DFT results

Q: What does SevenNet-l3i5 (machine-learned potential) give for TaWNb2 in No. 216?
A: The lowest optical phonon frequency at Γ (imaginary shown as negative) is 103.1 cm⁻¹.